Computed values

Crystal & Symmetry & System & measured & Functional & Result \\
\hline
tetragonal MoRu$_2$Al & P4/mmm, No. 123 & - & - & PBE & volume 14.3 Å³/atom \\
AlAs & - & uniaxial [111] strain of -0.5% & unstrained AlAs (F-43m): shear modulus = 44 GPa, Young's modulus = 116 GPa; unstrained AlAs (zincblende, F-43m): Poisson's ratio = 0.3 & PBEsol & shear modulus (Hill average) 39.80 GPa; Young's modulus (Hill average) 101.0 GPa; energy relative to the unstrained cell 0.230 meV/atom; uniaxial stress, positive in tension -0.635 GPa; Poisson's ratio (Hill average) 0.269 \\